First-principles data

Within LAK on r²SCAN geometries, an In atom (bonded to 5 O; 3.73 Å from the defect) at an O vacancy (charge +2; the missing O was bonded to 1 In, 1 Ga and 1 Zn; nearest metals Ga at 2.1 Å, In at 2.4 Å, Zn at 2.4 Å, Zn at 2.8 Å and In at 3.2 Å) in amorphous InGaZnO4 of low density (5.24 g/cm³) (remark: such values missed their lab check, which had only other elements; a learned potential made the glass; the sign means little, as η is near 1) is found to have a C_Q(¹¹⁵In) of 253 MHz.